crystal & space group & method & result \\
\hline
Ir1 Nb14 Ti1 & No. 65 & r2SCAN & ρλ along the worst axis 11.8 ×10⁻¹⁶ Ω m²; degree of spin polarization of the current 4 % \\
La2 O1 & No. 123 & r2SCAN & Drude plasma frequency 5.21 eV; root-mean-square Fermi velocity 4.86 ×10⁵ m/s; product of resistivity and mean free path 9.62 ×10⁻¹⁶ Ω m²; lowest plasma frequency ωp 5.13 eV; largest principal value of ωp 5.37 eV; ρλ product along the best axis 9.57 ×10⁻¹⁶ Ω m² \\
Ga2 Pd9 Y1 & No. 123 & r2SCAN & Re(ε) at 633 nm 1.2; imaginary dielectric function ε2(633 nm) 23 \\
Ge1 Na3 Se3 & No. 14 & r2SCAN+rVV10 & conduction-band density-of-states effective mass 1.5 m_0; effective conduction band density of states (300 K) 4.8e+19 cm⁻³; E_CB2 − E_CB1 0.19 eV; effective mass of a hole (m*h) 1.1 m_0; DOS effective mass m*_DOS (holes) 1.7 m_0; valence band effective density of states Nv at 300 K 5.4e+19 cm⁻³ \\
Fe3 Ni2 & No. 166 & r2SCAN & Drude plasma frequency 6.64 eV; root-mean-square Fermi velocity 4.31 ×10⁵ m/s; product of resistivity and mean free path 6.80 ×10⁻¹⁶ Ω m²; lowest plasma frequency ωp 5.89 eV; largest principal value of ωp 6.99 eV; ρλ product along the best axis 5.77 ×10⁻¹⁶ Ω m² \\
Ag1 F4 Fr2 & No. 64 & r2SCAN & energy above the ground-state hull 0.0 meV per atom; calculated density 6.71 g/cm³; formation energy with SOC -2.276 eV per atom \\
Cl6 Mn1 Sc1 & No. 5 & r2SCAN+U+rVV10 & electric field gradient Vzz at Mn 5.45 ×10²¹ V/m²; EFG asymmetry parameter η at the Mn site 0.04; magnitude of the Mn quadrupole coupling constant 43.5 MHz; highest NQR transition frequency for Mn 13.0 MHz; electric field gradient Vzz at Sc -1.23 ×10²¹ V/m²; EFG asymmetry parameter η at the Sc site 0.57 \\
YInTeS & R3m & r2SCAN+rVV10 & formation energy -1.36 eV per atom \\
Bi2 Mg1 S4 & No. 166 & r2SCAN+rVV10 & average volume per atom 23.8 Å³ per atom \\
CaUSi2O7 & C2 & r2SCAN+U & calculated smallest direct band-gap energy Eg,dir 2.11 eV; calculated E_gap with SO coupling 1.84 eV \\
O4 Pb1 Rb4 & No. 2 & r2SCAN & Rb 4p electron count per atom (filled states) 6.0; mean energy of the filled rubidium 4p states measured from the valence band edge -9.73 eV; Pb 6s electron count per atom (filled states) 1.2; mean energy of the filled lead 6s states measured from the valence band edge -6.90 eV; Pb 6p electron count per atom (filled states) 1.1; mean energy of the filled lead 6p states measured from the valence band edge -1.82 eV \\
Ti3IrO & Cmcm & r2SCAN & electronic density of states N(EF) with SO coupling 0.67 per eV per atom; atomisation energy per atom including spin-orbit effects 6.23 eV per atom \\
Ag2 Fe1 La5 & No. 55 & r2SCAN & La 5d electron count per atom (filled states) 2.3; occupied La 5d band centre relative to EF -1.31 eV; La 4f electron count per atom (filled states) 0.1; occupied La 4f band centre relative to EF -1.16 eV; Fe 3d electron count per atom (filled states) 6.9; occupied Fe 3d band centre relative to EF -1.54 eV \\
Cu1 K2 Mn1 Se4 & No. 70 & r2SCAN+rVV10 & formation energy -0.83 eV per atom \\
Pt1 Zn3 Zr4 & No. 25 & r2SCAN & mean Zr Bader volume 16.4 Å3; mean Pt Bader volume 25.7 Å3; mean Zn Bader volume 20.1 Å3 \\
Co2 K2 O6 Pt1 & No. 12 & r2SCAN+U & total magnetic moment per atom 0.00 μB/atom \\